Calculated properties

At the DD-PBE0 on HSE06 geometries level, the aluminum-yttrium pair (Al(Zr)–Y(Zr)) in monoclinic ZrO2 (charge -1, spin 1/2, about C1 symmetry, nucleus: Zr with 7 O at 2.03 to 2.35 Å, 2.17 Å from the atom with the most spin) (remark: this charge is never the stable one) shows a quadrupolar coupling constant of ⁹¹Zr of -36.8 MHz and an atomic spin population (Voronoi partitioning) of -0.018 electrons.
At the DD-PBE0 on HSE06 geometries level, silicon-site phosphorus (P(Si)) in zircon-type ZrSiO4 (charge -2, spin 1/2, about C1 symmetry, nucleus: Zr with 8 O at 2.10 to 2.34 Å, 3.1 Å from the atom with the most spin) (remark: this charge is never the stable one) shows a quadrupolar coupling constant of ⁹¹Zr of 33.5 MHz and an atomic spin population (Voronoi partitioning) of 0.031 electrons.
According to DD-PBE0 on HSE06 geometries, C on O's site next to La on Hf's site in HfZrO4 in Pc (polar orthorhombic phase, Hf and Zr in alternate (001) planes, charge 0, spin 1/2, on the O site with 2 Hf and 2 Zr at a mean 2.19 Å, about C1 symmetry, nucleus: Zr with 6 O at 2.05 to 2.18 Å and 1 C at 2.59 Å, 2.59 Å from the atom with the most spin) (remark: this charge is never the stable one) has a quadrupolar coupling constant of ⁹¹Zr of -26.7 MHz and an atomic spin population (Voronoi partitioning) of 0.076 electrons.